Calculated properties

Cd5Te4Cl2 (No. 115) by r²SCAN+rVV10 -> net magnetic moment μ 0.0 μB per atom
LiBiNb2O7 (Aem2) by hybrid DFT (HSE06) (remark: without LO-TO splitting) -> top zone-centre optical mode 983 cm-1
Na5CaSnSb (P-6m2) by r²SCAN+rVV10 with independent particles and r²SCAN+rVV10's gap, where absorption reaches 1 per μm (remark: by direct transitions alone, 0.18 eV above the indirect gap) -> E(α = 1 μm⁻¹) 0.69 eV
NaBiTe2 (No. 166) by r²SCAN+rVV10 -> lowest optic-mode frequency ω_opt,min 65 cm-1, maximum zone-center phonon frequency with LO-TO splitting 176 cm-1, frequency ω for in-phase motion of sodium and its periodic copies 129 cm-1
Ba2CaF6 (No. 164) by DFT (r2SCAN) (remark: without LO-TO splitting) -> top zone-centre optical mode 382 cm-1
MgGeN2 (I-42d) by r²SCAN, averaged at 300 K -> ⟨mh*⟩ 1.16 m_e
LuSbO4 (No. 88) by DFT (r2SCAN) -> highest hole effective mass in any crystal direction 15.29 m_e, energy separation to the next band at the valence band maximum 0.04 eV, minimum interband spacing to the next-higher band over near-edge electron states 2.34 eV, smallest energy separation to the next band among states near the valence band maximum 0.00 eV, energy separation between the CBM and the opposite-spin conduction band edge 0.00 eV, magnitude of the exchange splitting of the valence band edge 0.00 eV
Rb4WRe2O12 (No. 147) by DFT (r2SCAN) -> net magnetic moment μ 0.0 μB per atom